{"compound": "orthorhombic Mn-W-Co-Ni compound MnW₃Co₂Ni₂", "space_group": "Fmm2", "method": "PW91", "density of states within about 0.4 eV of the Fermi level [states/eV per atom]": 0.938}
{"compound": "Ge4TeS3", "space_group": "R3m", "method": "DFT-PBE", "density [g/cm³]": 4.383, "mean distance to the nearest neighbour [Å]": 2.510, "lattice constant a [Å]": 7.226, "lattice constant c [Å]": 12.93, "mean distance from Te to its 3 nearest neighbours [Å]": 2.944, "mean distance from S to its 3 nearest neighbours [Å]": 2.457}
{"compound": "orthorhombic Ni-Cu compound Ni₂Cu₃(0 0 1) slab", "space_group": "Immm", "system": "film 12.4 angstroms in thickness", "method": "DFT-PBEsol", "surface energy [J/m²]": 2.0}
{"compound": "tetragonal K₂WBr₂Cl₄", "space_group": "I4/mmm", "method": "SevenNet-l3i5 (machine-learned potential)", "volume [Å³ per atom]": 30}
{"compound": "monoclinic Mg₄Zn₂S₃Te₃", "space_group": "Cm", "method": "PET-OMAD-S (machine-learned potential)", "energy of formation [eV per atom]": -0.9}
{"compound": "tolbachite (CuCl₂)", "system": "atomically thin sheet, 3-layer slab", "method": "PBE+D3(BJ)", "net moment [μB per atom]": 0.3}
{"compound": "SrHg", "space_group": "Pm-3m", "system": "Ga substituting for Hg, 1 in 16", "method": "PET-OMAD-S (machine-learned potential)", "substitution energy [eV]": 0.5}
{"compound": "A-type Y₂O₃(0001) slab", "system": "film 17.7 angstroms in thickness", "experimental value": "bulk Y2O3 (Ia-3): band gap = 5.8 eV", "method": "DFT-PBEsol", "calculated band gap [eV]": 4.2}
{"compound": "monoclinic ZnSiN₂", "space_group": "P2₁/c", "method": "DFT-PBE", "mean distance from Si to its 4 nearest neighbours [Å]": 1.769}
{"compound": "theta-Al₂O₃(0 0 1) slab", "system": "film 11.0 angstroms in thickness", "method": "DFT-PBE", "ionization potential [eV]": 6.6}
{"compound": "cubic cadmium oxide CdO(1 1 0) slab", "space_group": "F4̄3m", "system": "film 10.9 angstroms in thickness", "method": "r2SCAN+D4", "electron affinity [eV]": 5.2}
{"compound": "cubic Ti-Nb-Ru compound TiNbRu₂(1 1 0) slab", "space_group": "Fm3̄m", "system": "film 8.8 angstroms in thickness", "method": "DFT-PBE", "mean distance to the nearest neighbour [Å]": 2.623, "distance between the film's outermost nuclei [Å]": 6.765, "shortest distance between two atoms [Å]": 2.525}
{"compound": "rhombohedral BiSbSe₃", "space_group": "R3m", "method": "MS2", "remark": "doubtful: it includes the strain energy of another functional's geometry", "energy of formation [eV per atom]": -0.3}
{"compound": "orthorhombic indium gallium phosphide In₂GaP₃", "space_group": "Cmc2₁", "method": "DFT-PBE", "Vickers hardness (empirical estimate) [GPa]": 5.468, "longitudinal speed of sound in a polycrystal [km/s]": 5.036, "transverse speed of sound in a polycrystal [km/s]": 2.853, "elastic Debye temperature [K]": 325.6}
{"compound": "SrSc2HfGe2", "space_group": "I4mm", "system": "neutral Ge vacancy (9-fold site), 30-atom cell, from the pure elements", "method": "DFT-PBE", "defect formation energy [eV]": 2.5}
{"compound": "zinc-blende AlP(1 1 0) slab", "system": "film 13.6 angstroms in thickness", "experimental value": "bulk AlP (F-43m): smallest direct gap = 3.62 eV", "method": "PBE0@PBE", "calculated smallest direct gap [eV]": 2.792}
{"compound": "YN", "space_group": "Fm-3m", "system": "(001) surface, 7.2 Å film", "method": "DFT-PBEsol", "ionization potential [eV]": 3.2}
{"compound": "hexagonal Cu-Sn-Bi compound Cu₂SnBi(112̄0) slab", "space_group": "P6̄m2", "system": "film 4.2 angstroms in thickness", "method": "DFT-PBEsol", "work function [eV]": 4.5}
{"compound": "tetragonal Mn-Co-Ni compound Mn₂Co₃Ni₃", "space_group": "P4̄m2", "system": "Zn at the Ni position (next to 4 Co, 4 Mn and 4 Ni), x_Zn = 16.7%", "method": "vdW-DF-cx", "density of states within about 0.4 eV of the Fermi level [states/eV per atom]": 1.285, "spin polarisation near the Fermi level [%]": 28.58, "net spin moment of the cell [μB]": 15.05, "largest spin moment on one atom [μB]": 2.668}
{"compound": "cinnabar HgTe", "space_group": "P3₁21", "experimental value": "HgTe (F-43m): formation enthalpy = -33.9 kJ/mol (298 K)", "method": "PBEsol+D3(BJ)", "remark": "doubtful: it includes the strain energy of another functional's geometry", "energy of formation [eV per atom]": 0.0}
{"compound": "hexagonal ordered W₀.₅Mo₀.₅N", "space_group": "P6̄m2", "method": "DFT-PBE", "density of states within about 0.4 eV of the Fermi level [states/eV per atom]": 0.561}
{"compound": "monoclinic CdZnAs₂S₆", "space_group": "C2", "method": "PBE+D3(BJ)", "mean distance from As to its 4 nearest neighbours [Å]": 2.246}
{"compound": "orthorhombic ordered Ta₀.₅Nb₀.₅O₂", "space_group": "Pmmm", "method": "LAK", "remark": "doubtful: it includes the strain energy of another functional's geometry", "energy of formation [eV per atom]": -2.8}
{"compound": "rutile-type MgF₂(1 0 0) slab", "system": "film 7.0 angstroms in thickness", "method": "DFT-PBE", "surface energy [J/m²]": 0.7}